Formula; Symmetry; Functional; Remark; Undoped electrical conductivity over relaxation time at 300 K [×10¹⁸ per Ω m s]; Undoped electrical conductivity over relaxation time at 600 K [×10¹⁸ per Ω m s]; Undoped electrical conductivity over relaxation time at 900 K [×10¹⁸ per Ω m s]
Cu2ZnGeTe4; I-42m; r2SCAN with spin–orbit coupling; The undoped crystal's own electrons and holes change the coefficient by 10 μV/K or more up to 10²⁰ per cm³ at 300 K, up to 10²⁰ at 600 K and up to 10²⁰ at 900 K, and the second set's often at heavier doping and lower temperature too. Those values, of which some even have their sign reversed, hang on the overlap, and on giving electrons and holes the same relaxation time. r2SCAN can close a real gap. HSE06 gives these bands a gap of 0.22 eV; 10; 12; 15